Simulation summary

[HSE06] BaSrSnTe₃ (C2): cell volume per atom = 38.6 A^3/atom